Computed values

VTe2/ML HfS2 by r²SCAN+rVV10 => energy per unit area to separate the interface into unrelaxed slabs 0.296 J/m², interlayer spacing at the contact 3.347 Å, work function Φ of the contact 4.825 eV, ΔE_vac on adding the sheet 0.338 eV
InGaAs2(100) [zincblende (110)]/MgTi2O5(001) junction by r²SCAN+rVV10 => work of separation W_sep 0.52 J/m², smallest cross-interface atomic separation 2.24 Å, interface dipole barrier 1.47 eV